Simulation summary

Task: estimate the PET-MAD-S 1.6 (machine-learned potential) result for ZrTiN2 (Pmmn).
Answer: enthalpy of formation -1.93 eV atom⁻¹

Q: What does r2SCAN+D3(BJ) give for K2ZrTeO6 (Fm-3m)?
A: The effective mass of electrons is 0.41 m_0.

Task: estimate the PBEsol result for Mn3ZnC (Pm-3m) (-1.2% biaxial strain in the (110) plane).
Answer: volume per atom 10.7 Å3/atom

Q: What does PET-MAD-S 1.6+D3(BJ) (machine-learned potential) give for Ra4Sr2Se5S (C2/m)?
A: The polycrystalline transverse sound velocity is 1.988 km s⁻¹ and the Θ_D (elastic) is 199.8 K.

Task: estimate the MACE-MPA-0 (machine-learned potential) result for Mg2Hg2Se3Te (R3m) (+2% biaxial strain in the (11-20) plane).
Answer: volume per atom 31.6 Å3/atom

Task: estimate the r2SCAN result for PbBiVO5 (P-1) (at 5 GPa).
Answer: low-frequency dielectric constant 34.0

Q: What does r2SCAN+D3(BJ) give for ZnCdSn2O6 (R3)?
A: The effective mass of electrons is 0.21 m_0.

Task: estimate the PBEsol result for AuCuAl2Se4 (I-4) (remark: without LO-TO splitting).
Answer: highest-frequency Γ mode without LO–TO splitting 361 cm⁻¹

Task: estimate the MS2 result for NaAlSeS (C2) (remark: doubtful: it includes the strain energy of another functional's geometry).
Answer: enthalpy of formation -1.22 eV atom⁻¹

Task: estimate the PBEsol result for Ba2Ag2SeTeH2 (P4mm).
Answer: VRH shear modulus G 20.49 GPa, Young's modulus E in the Hill approximation 52.62 GPa, C11 91.36 GPa, C12 23.22 GPa and C13 33.62 GPa

Q: What does PBEsol give for BeZnGe2As4 (I-4) (+6.75% shear strain between [100] and [001]) (remark: without LO-TO splitting)?
A: The highest-frequency Γ mode without LO–TO splitting is 531 cm⁻¹.

Q: What does r2SCAN give for Cd2BeZnS3Se (Pm)?
A: The directional harmonic mean hole mass ⟨1/m_h*⟩⁻¹ is 0.425 m_0, the highest zone-center phonon frequency of the computed cell is 484.0 cm⁻¹ and the energy relative to the composition-weighted average of Cd2Zn2S3Se and Cd2Be2S3Se in their Amm2 forms is 11.81 meV atom⁻¹.